Simulation summary

HSE06 on r2SCAN geometries predicts that a Zn atom (bonded to 4 O; 3.32 Å from the defect) at an O vacancy holding one H (charge +1; as H on metal; the missing O was bonded to 1 Ga and 2 Zn; nearest metals Zn at 2.1 Å, Ga at 2.2 Å, Zn at 2.5 Å, Zn at 3.3 Å and Ga at 3.8 Å) in a-InGaZnO4 (low density, 5.53 g/cc) (remark: such values missed their lab check; a learned potential made the glass; includes a lasting rearrangement of the glass) has a QCC C_Q for Zn-67 of 29.2 MHz.
r2SCAN+rVV10 predicts that a 5-atom Mo cluster on bare C54-TiSi2(001) (lowest flat-lying form) (remark: the thin slab distorts; the surface is metastable, as it has a lower form) has a minimum Mo–Mo distance within the cluster of 2.43 Å, a nearest-neighbour distance to surface Si of 2.37 Å, a net Bader charge of the cluster of -0.51 e, a Hirshfeld-partitioned net spin moment on the supported cluster of 1.1 μB and an E_adh (vs. isolated cluster at its as-adsorbed geometry, positive if bound) of 15.26 eV.
RPBE//r2SCAN+rVV10 predicts that the etch step NF3(g) → F (on 2 Hf) + NF2 (on 1 Hf) (NF3 breaking its N-F bond) on uncovered monoclinic HfO2 (001) (1.06 nm² cell) (remark: not checked against measurements; the surface is metastable, as it has a lower form) has an activation energy from the adsorbed state of 0.16 eV, an energy of the TS referenced to the separated reactants of 0.40 eV, an Ea,rev of 0.53 eV and a max_(i<j) (Ej − Ei) along the reaction path of 0.40 eV.
optB88-vdW//r2SCAN+rVV10 gives H2O adsorbed on a full inhibitor layer of acetylacetone (enol) (bound by Hacac + OH* → C5H7O2* + H2O; 3.6 per nm²) on amorphous Al2O3 with 7.2 OH per nm² (1.11 nm² cell) (remark: r2SCAN+rVV10 missed its lab check on layers' densities and losses; one patch of a glass that a learned potential made; the slab has a lower form) a molecular adsorption energy (negative if bound) of -0.89 eV.
RPBE gives Nb_Si-V_Si pair in hexagonal NbSi2 (No. 180) (remark: the same calculation in r2SCAN missed its lab check on diffusion in compounds) an effective energy of formation of the defect at 300 °C, stoichiometric crystal of 4.02 eV.
GGA-PBEsol predicts that Lu-doped wurtzite AlN with Lu on 8.33% of cation sites ((0001) film at +3% biaxial strain, one quasi-random Al44Lu4N48 cell) (remark: not checked against measurements) has a unit-cell dimension a of 3.260 Å and a c lattice parameter of 4.890 Å.
r2SCAN+rVV10 gives a short-circuited MoN(0001)/Hf0.5Zr0.5O2(001)/MoN(0001) capacitor with a polar Pca2_1 film and Mo-terminated electrodes (8 cation planes thick, ordered alloy, NiAs-type MoN strained to fit the film, abrupt single-domain model, polarization counted from cubic fluorite) (remark: the same calculation in HSE06 missed its lab check; the electrode is strained by up to 8.1%) a φBn at the interface where P points from the electrode into the film of 1.35 eV, an electron barrier height for polarization directed toward the interface of 2.10 eV, a p-type Schottky barrier with polarisation pointing away from the interface of 3.26 eV and an EF − EV at the interface that the polarisation points towards of 2.52 eV.
rev-vdW-DF2 predicts that SiCl2CH3 adsorbed on the W (110) facet has a shortest Si-W distance (adsorbate Si, surface W) of 2.46 Å, a shortest Cl-W distance (adsorbate Cl, surface W) of 2.60 Å, a d(C–H) in the adsorbate of 1.10 Å, a d(C–Si) in the adsorbate of 1.88 Å and a d(Si–Cl) in the adsorbate of 2.24 Å.
r2SCAN ΔSCF on r2SCAN+rVV10 geometries gives a C atom (in C6H19HfN4; bonded to 3 H and C; one of 2 alike) of the adsorbed product of the step O-Hf(NEtMe)3* + N2H4 → O-Hf(NEtMe)2(NHNH2)* + HNEtMe (earlier: Hf(NEtMe)4 binds at O-H and loses NEtMe as HNEtMe) on (101)-oriented α-cristobalite SiO2 with a single-silanol surface concentration of 4.9 × 10¹⁴ cm⁻² (coverage 0.61 per nm²) (remark: its lab check passed, but had no case like this; the product may have lower forms) a BE(C 1s) relative to E_vac of the surface prior to adsorption (single-line experimental calibration) of 289.94 eV.
B2GP-PLYP-D3(BJ)//ωB97X-D3(BJ) predicts that the dissociation of an isolated Si(CF3)F2 molecule into Si(CF3)F and F⁻ upon capture of a free electron (remark: not checked against measurements) has an Eth (thermochemical, 0 K) of 1.67 eV.
rev-vdW-DF2 gives an ordered monolayer of the alkyne C12H5F17 (R-C≡CH → RCC* + ½ H2, R = 1H,1H,2H,2H-perfluorodecyl) on bare Mo(110) (remark: not checked against measurements; a small difference, which magnifies errors) a ΔE_rxn per additional molecule for a coverage change from 2.38 to 2.86 nm⁻² (exothermic if negative) of -3.9 eV and a ΔE_rxn per additional molecule for a coverage change from 2.86 to 3.58 nm⁻² (exothermic if negative) of -4.3 eV.
CCSD(T)//ωB97X-D3(BJ) gives gas-phase dissociative attachment (e + RhBr(CO)2 → CO + RhBr(CO)⁻) (remark: not checked against measurements) an Eth (thermochemical, 0 K) of -1.05 eV.
r2SCAN+rVV10 predicts that a single Cu adatom on a coherently strained Re bilayer on a substrate of Ru(0001) (remark: not checked against measurements; the added element's arrangement is assumed) has a lowest hopping diffusion barrier of 0.153 eV.
r2SCAN ΔSCF on HSE06 geometries predicts that an O atom (bonded to 2 Si at 1.63 to 1.64 Å with an angle of 125°; 3.1 Å from the defect's centre; 2.6 Å into the amorphous SiO2 from the interface at the Si face (0001) of 4H-SiC) at a Si dangling bond (backed by three C) with added F (charge 0; 0.1 Å into the 4H-SiC from the interface at the Si face (0001) of 4H-SiC) in a stack of SiO2 on the polar faces of 4H-SiC (model 2) (remark: atoms' shifts narrowly missed their lab check; one small model of the interface) has an O 1s core-level shift (CLS) referenced to the same atom in the defect-free cell of -0.12 eV.
PBEsol + defect scattering theory predicts that antisite Mo on the Si sublattice in tetragonal Mo5Si3 (No. 140) (the 4a Si site) (remark: not checked against measurements) has a direction-averaged residual resistivity per atomic percent in the dilute limit of 50.5 μΩ cm per at.%.
CCSD(T)//ωB97X-D3(BJ) predicts that the gas-phase electron-impact dissociative ionization OsI4 + e⁻ → I⁺ + OsI3 + 2e⁻ (remark: not checked against measurements; includes a large, rough spin-orbit shift) has an Eth (thermochemical, 0 K) of 12.34 eV.
HSE06 predicts that Au on Se's site in free-standing monolayer 2H-MoSe2 (remark: a lower bound, as the guest's own compounds aren't counted; not checked against measurements) has an E^f(q = 0) at the Mo-rich limit, Au chemical potential set by bulk fcc Au of 1.95 eV and an E^f(q = 0) at the Se-rich limit, Au chemical potential set by bulk fcc Au of 3.10 eV.
HISS predicts that a Si dangling bond (backed by three C) near the interface of Al2O3 on 4H-SiC(0001) (0.9 Å into the 4H-SiC from interface 1, the Si face, (0001), of 4H-SiC against Al2O3, Fermi level at the VBM of 4H-SiC, against H2 molecules) (remark: one site in one model; not checked against measurements) has a defect formation energy from the H-passivated site, charge state +1 of -0.40 eV, a defect formation energy from the H-passivated site, charge state 0 of 1.57 eV and a defect formation energy from the H-passivated site, charge state -1 of 4.57 eV.
HSE06 gives V_O–Cl complex near the a-HfO2/a-In2O3 interface (2.4 Å into the amorphous In2O3 from interface 1) (remark: one site in one model; this method missed its lab check) an isotropic 17O hyperfine splitting constant of the atom bearing the most spin density, in the +2 charge state of -54.5 MHz.
rev-vdW-DF2 gives BBB adsorbed on the Rh (111) facet a net Bader charge of the adsorbate of 0.40 e, a work function change upon adsorption at one adsorbate per 1.01 nm² of 0.06 eV and a top harmonic vibrational frequency of the adsorbed species of 910 cm-1.
ωB97X-D3(BJ) gives gaseous TiF2(NMe2)2⁻ (doublet, anion of: bis(dimethylamido)difluorotitanium) a zero-point vibrational energy (ZPVE) of 4.499 eV.
HSE06 ΔSCF on r2SCAN geometries predicts that a Ga atom (with a share of the trapped electrons; neighbours O at 1.87 and 1.94 Å; nearest metal Ga at 2.49 Å; 3.2 Å from the defect) at interstitial H (charge -1; as a hydroxyl; nearest metals Ga at 2.4 Å, Ga at 2.4 Å, Ga at 2.8 Å, Ga at 3.2 Å and Ga at 3.4 Å) in a-Ga2O3 (remark: not checked against measurements; a learned potential made the glass; metals trap two of the electrons, and in HSE06 such forms are almost never as stable as charge +1; includes a lasting rearrangement of the glass; without the cell's charged background, about 0.2 eV higher per unit of positive charge) has a Ga 2p core-level binding energy shift relative to the Ga average in the defect-free film of 0.09 eV.
LC-ωPBE-D3(BJ)/SMD//B3LYP-D4 gives hydrolytic cleavage of the silicon–oxygen bond of the SiO2 model compound Si(OH)F2-OSiH3 facilitated by aqueous HF (3 further explicit waters, etchant at 1 mol/L, associative path) (remark: this method missed its lab check) a Gibbs energy ΔG at 25 °C of the third intermediate (an adduct) referenced to infinitely separated reactants of 49.8 kJ mol⁻¹, a TS4 Gibbs energy ΔG referenced to the separate reactants at 25 °C (Si–O bond rupture) of 55.0 kJ mol⁻¹ and a relative Gibbs energy of the post-reaction complex (25 °C, separated reactants as zero) of 32.4 kJ mol⁻¹.
GGA-PBEsol gives the polar Pca2₁ phase of ZrO2 with 6.25 cat.% Sc and compensating vacancies on 1.56% of O sites ((111) film at -1% biaxial strain, one quasi-random Zr30Sc2O63 cell, single domain, axis 1 the long one and 3 along the polarization as counted from fluorite) (remark: not checked against measurements) a d33,f along the film normal of -2.11 pm/V.